With HSE06 on r2SCAN geometries, we obtain for the nearest metal to an H on metal at an O vacancy holding one H (charge +1) in amorphous In-Zn oxide (In:Zn = 5:1) (remark: such values missed their lab check; a learned potential made the glass; some sites include a lasting rearrangement of the glass) a size of the quadrupole coupling C_Q of ⁶⁷Zn (mean over 7 sites where that is Zn) of 16.7 MHz, a size of the quadrupole coupling C_Q of ⁶⁷Zn (lowest of 7 sites where that is Zn) of 12.9 MHz, a size of the quadrupole coupling C_Q of ⁶⁷Zn (highest of 7 sites where that is Zn) of 21.0 MHz and a scatter (1σ) of the size of the quadrupole coupling C_Q of ⁶⁷Zn (over 7 sites where that is Zn) of 3.7 MHz.

With DFT-r2SCAN, we obtain for the nearest metal to an H on metal at an O vacancy holding two H (charge 0) in non-crystalline In–Ga–Zn oxide with [In]:[Ga]:[Zn] = 1:3:2 (remark: such values missed their lab check; a learned potential made the glass) a size of the quadrupole coupling C_Q of ⁶⁷Zn (mean over 4 sites where that is Zn) of 20.4 MHz, a size of the quadrupole coupling C_Q of ⁶⁷Zn (lowest of 4 sites where that is Zn) of 9.5 MHz, a size of the quadrupole coupling C_Q of ⁶⁷Zn (highest of 4 sites where that is Zn) of 38.1 MHz and a scatter (1σ) of the size of the quadrupole coupling C_Q of ⁶⁷Zn (over 4 sites where that is Zn) of 12.9 MHz.

With HSE06 on r2SCAN geometries, we obtain for the metal atom (of those within 4 Å) whose 1s level changes most at interstitial H (charge +1) in non-crystalline In–Ga–Zn oxide with [In]:[Ga]:[Zn] = 2:2:1 (remark: such values missed their lab check; a learned potential made the glass; some sites include a lasting rearrangement of the glass) a size of the quadrupole coupling C_Q of ⁶⁷Zn (mean over 11 sites where that is Zn) of 24.8 MHz, a size of the quadrupole coupling C_Q of ⁶⁷Zn (lowest of 11 sites where that is Zn) of 13.1 MHz, a size of the quadrupole coupling C_Q of ⁶⁷Zn (highest of 11 sites where that is Zn) of 34.9 MHz and a scatter (1σ) of the size of the quadrupole coupling C_Q of ⁶⁷Zn (over 11 sites where that is Zn) of 6.7 MHz.